{"compound": "SnGe₄Se₂Te₃", "space_group": "R3m", "method": "DFT (PBEsol)", "calculated band gap [eV]": 0.2}
{"compound": "BaMgCu2", "space_group": "P63/mmc", "system": "(10-10) surface, 7.8 Å film", "method": "r2SCAN+rVV10+SOC", "calculated band gap [eV]": 0.0}
{"compound": "BaI₂O₆(1 1 0) surface", "space_group": "C2/c", "system": "12.3 Å slab", "method": "hybrid DFT (HSE06)", "calculated band gap [eV]": 5.2}
{"compound": "Al₅CoRh₄", "space_group": "P4/mmm", "method": "DFT-LDA", "calculated band gap [eV]": 0.0}
{"compound": "PdY₂As₂(112̄0) surface", "space_group": "P6₃mc", "system": "6.4 Å slab", "method": "HISS", "calculated band gap [eV]": 0.5}
{"compound": "AlCu₂Ba", "system": "thin film exposing the (101̄0) face, thickness ≈ 7 Å, indices referred to the ordered cell, Au substituted for the outermost Cu", "method": "DFT (r2SCAN)", "calculated band gap [eV]": 0.0}
{"compound": "MgZn2-type Ni₂U(101̄0) surface", "system": "4.2 Å slab", "experimental value": "bulk Ni2U (hexagonal Laves, P63/mmc): band gap 0 eV (a metal, no gap)", "method": "DFT (r2SCAN)", "calculated band gap [eV]": 0.0}
{"compound": "AgW₆(101̄1) surface", "space_group": "R3̄", "system": "7.8 Å slab", "method": "vdW-DF-cx", "calculated band gap [eV]": 0.0}
{"compound": "Mo₂W₃S₁₀", "space_group": "Cm", "system": "two-dimensional (2D) nanosheet, 2 layers thick", "method": "HISS", "calculated band gap [eV]": 1.8}
{"compound": "HfGe2", "space_group": "P6222", "system": "(0001) surface, 16.3 Å film", "experimental value": "bulk HfGe2 (Cmcm): band gap 0 eV (a metal, no gap)", "method": "hybrid DFT (HSE06)", "calculated band gap [eV]": 0.0}
{"compound": "RhPS", "space_group": "P2₁3", "method": "PBE0", "calculated band gap [eV]": 2.9}
{"compound": "Cu₂MnGe", "space_group": "Cmcm", "method": "DFT-LDA", "calculated band gap [eV]": 0.0}
{"compound": "Al₇Co₂Fe₂(1 0 0) surface", "space_group": "C2/m", "system": "8.9 Å slab", "method": "hybrid DFT (HSE06)", "calculated band gap [eV]": 0.0}
{"compound": "Mn2Fe4Co", "space_group": "R3m", "system": "(11-20) surface, 4.9 Å film", "method": "DFT (PBEsol)", "remark": "doubtful", "calculated band gap [eV]": 0.0}
{"compound": "ZrHf₅C₂P₂", "space_group": "Amm2", "method": "hybrid DFT (HSE06)", "calculated band gap [eV]": 0.0}
{"compound": "Au₅Pd₄(0 1 0) surface", "space_group": "Immm", "system": "8.5 Å slab", "method": "hybrid DFT (HSE06)", "calculated band gap [eV]": 0.0}